Calculated properties

HSE06 ΔSCF on r2SCAN+rVV10 geometries gives an S atom (in CH3O3S; bonded to 3 O and C; accepting an H bond from O) of reacted MeSO3H (split into CH3O3S (on Cu) and H (on O)) on bare Cu2O(111) (coverage 0.81 per nm²) (remark: not checked against measurements; another termination may be more stable; the surface is metastable, as it has a lower form; includes a rearrangement of the slab; other products may be lower; less sure, as electrons probably drifted into a level that the hole pulls down) a S 2p3/2 core-level shift (CLS) referenced to S with 3 O and one C as bonded neighbors in the free methanesulfonic acid molecule of -1.66 eV. r2SCAN ΔSCF on r2SCAN+rVV10 geometries predicts that an S atom (bonded to H and C, and to Hf of the surface; donating an H bond to O) of intact adsorbed BuSH on clean (-111)-oriented monoclinic HfO2 surface (at a coverage of 0.76/nm²) (remark: not checked against measurements) has a core-level S 2p3/2 binding-energy shift (relative to S bonded to H and C in gaseous BuSH) of -0.63 eV, an initial-state part of the S 2p3/2 shift (relative to S bonded to H and C in gaseous BuSH) of 0.99 eV and a final-state (screening) part of the S 2p3/2 shift (relative to S bonded to H and C in gaseous BuSH) of -1.62 eV.